{"formula": "atomic Zn adsorbed on Co(0001)", "xc": "rev-vdW-DF2", "minimum bond length from adsorbed-species zinc to surface cobalt [Å]": 2.46}